B3LYP-D4/C-PCM with no outer waters gives [Ba(C3H2O4)(OH)(H2O)5]⁻ in aqueous solution (distorted capped trigonal prismatic, singlet, ligand bound by 1 carboxyl O; ligand, in any protonation state: malonate) a length of the bond between Ba and the carboxyl O of the ligand of 2.769 Å, a length of the Ba–O(H) bond of 2.544 Å, a shortest Ba–O(water) distance of 2.820 Å and a longest Ba–OH2 bond length of 2.865 Å.